| Crystal | Theory | Energy relative to the P21/c structure [meV/atom] |
|---|---|---|
| tetragonal HfO2 | DFT (PBE) | 55.45 |